Simulation summary

[DFT (r2SCAN)] Rb2Na4P6O18·6H2O (P-1): gap slope with pressure = 122 meV/GPa, computed gap slope with log volume = -3.17 eV, computed least direct gap slope with log volume = -3.20 eV, hydrostatic bulk modulus = 25.9 GPa
[DFT (r2SCAN)] Ba₂VS₃F₂ (Pnma): gap slope with pressure = -14.2 meV/GPa, computed gap slope with log volume = 0.62 eV, computed least direct gap slope with log volume = 0.67 eV, log moment slope with log volume = 0.35, hydrostatic bulk modulus = 43.3 GPa
[r2SCAN+rVV10] qtz-C₈H₄F₆N₄Zn: gap slope with pressure = -100 meV/GPa, computed gap slope with log volume = 1.30 eV, computed least direct gap slope with log volume = 0.75 eV, hydrostatic bulk modulus = 12.9 GPa
[r2SCAN+rVV10] AgAlSiTe₄ (I4̄): gap slope with pressure = -103 meV/GPa, computed gap slope with log volume = 3.59 eV, computed least direct gap slope with log volume = 0.55 eV, hydrostatic bulk modulus = 35.0 GPa
[r2SCAN+rVV10] C14H13NO6Zn (P-1): gap slope with pressure = -214 meV/GPa, computed gap slope with log volume = 2.95 eV, computed least direct gap slope with log volume = 3.00 eV, hydrostatic bulk modulus = 13.8 GPa
[DFT (r2SCAN)] La₂OSe₂ (P2₁/c): gap slope with pressure = -9.7 meV/GPa, computed gap slope with log volume = 0.70 eV, computed least direct gap slope with log volume = 0.22 eV, hydrostatic bulk modulus = 72.2 GPa
[r2SCAN+rVV10] C₇H₁₁KO₉S (P1̄): gap slope with pressure = -23.5 meV/GPa, computed gap slope with log volume = 0.44 eV, computed least direct gap slope with log volume = 1.41 eV, hydrostatic bulk modulus = 18.7 GPa
[r2SCAN+rVV10] C₁₂H₂AgBr₂N₄ (P1̄): gap slope with pressure = -99.1 meV/GPa, computed gap slope with log volume = 1.58 eV, computed least direct gap slope with log volume = 1.94 eV, hydrostatic bulk modulus = 15.9 GPa
[r2SCAN+U+rVV10] Mo(SO₄)₂ (P1̄): gap slope with pressure = -38.3 meV/GPa, computed gap slope with log volume = 0.68 eV, computed least direct gap slope with log volume = 0.44 eV, log moment slope with log volume = 0.05, hydrostatic bulk modulus = 17.7 GPa
[r2SCAN+rVV10] Sr₅As₂OS (P4/mmm): gap slope with pressure = -29.4 meV/GPa, computed gap slope with log volume = 1.49 eV, computed least direct gap slope with log volume = 1.49 eV, hydrostatic bulk modulus = 50.8 GPa
[DFT (r2SCAN)] Ti2Mn2Rh2GaAl (P-4m2): gap slope with pressure = -8.6 meV/GPa, computed gap slope with log volume = 1.29 eV, computed least direct gap slope with log volume = 0.91 eV, log moment slope with log volume = 0.87, hydrostatic bulk modulus = 150 GPa
[r2SCAN+rVV10] LaGaSe₂ (Pmc2₁): gap slope with pressure = -23.2 meV/GPa, computed gap slope with log volume = 1.50 eV, computed least direct gap slope with log volume = 0.81 eV, hydrostatic bulk modulus = 64.6 GPa
[DFT (r2SCAN)] Sr₂CaMoO₆ (C2/m): gap slope with pressure = 11.2 meV/GPa, computed gap slope with log volume = -1.40 eV, computed least direct gap slope with log volume = -1.79 eV, hydrostatic bulk modulus = 124 GPa
[r2SCAN+rVV10] C12H10F3N3O (P-1): gap slope with pressure = -86.4 meV/GPa, computed gap slope with log volume = 1.02 eV, computed least direct gap slope with log volume = 1.17 eV, hydrostatic bulk modulus = 11.8 GPa
[r2SCAN+U] Mn3Ti3Sb2O16 (P1): gap slope with pressure = -17.5 meV/GPa, computed gap slope with log volume = 2.26 eV, computed least direct gap slope with log volume = 2.01 eV, log moment slope with log volume = 0.26, hydrostatic bulk modulus = 129 GPa
[DFT (r2SCAN)] wurtsalt ZnZrN2 (P3m1): gap slope with pressure = 1.2 meV/GPa, computed gap slope with log volume = -0.24 eV, hydrostatic bulk modulus = 193 GPa
[r2SCAN+rVV10] Cs₃P₇ (P4₁): gap slope with pressure = -50.1 meV/GPa, computed gap slope with log volume = 0.69 eV, computed least direct gap slope with log volume = 0.63 eV, hydrostatic bulk modulus = 13.9 GPa
[r2SCAN+rVV10] ordered Cd₀.₅Zn₀.₅Te₀.₅Se₀.₅ (R3m): gap slope with pressure = 11.1 meV/GPa, computed gap slope with log volume = -0.55 eV, computed least direct gap slope with log volume = -0.55 eV, hydrostatic bulk modulus = 49.9 GPa
[DFT (r2SCAN)] Na3MoO3F3 (R3): gap slope with pressure = 20.1 meV/GPa, computed gap slope with log volume = -1.02 eV, computed least direct gap slope with log volume = -1.06 eV, hydrostatic bulk modulus = 50.7 GPa
[r2SCAN+rVV10] C2H4N2O4 (P-1): gap slope with pressure = -62.1 meV/GPa, computed gap slope with log volume = 0.92 eV, computed least direct gap slope with log volume = 1.01 eV, hydrostatic bulk modulus = 14.8 GPa
[r2SCAN+rVV10] C4H8Cl2CuN2O4 (C2/c): gap slope with pressure = -32.7 meV/GPa, computed gap slope with log volume = 0.76 eV, computed least direct gap slope with log volume = 0.75 eV, log moment slope with log volume = 0.00, hydrostatic bulk modulus = 23.3 GPa
[r2SCAN+U] clinopyroxene SrCoGe₂O₆: gap slope with pressure = -1.0 meV/GPa, computed gap slope with log volume = 0.10 eV, computed least direct gap slope with log volume = 0.15 eV, log moment slope with log volume = 0.01, hydrostatic bulk modulus = 108 GPa
[r2SCAN+rVV10] BaTe₃ (barium tritelluride) (P4̄2₁m): gap slope with pressure = -21.0 meV/GPa, computed gap slope with log volume = 0.61 eV, computed least direct gap slope with log volume = -0.37 eV, hydrostatic bulk modulus = 29.2 GPa
[r2SCAN+rVV10] Cs3BiCl6 (C2/c): gap slope with pressure = -115 meV/GPa, computed gap slope with log volume = 1.89 eV, computed least direct gap slope with log volume = 1.90 eV, hydrostatic bulk modulus = 16.5 GPa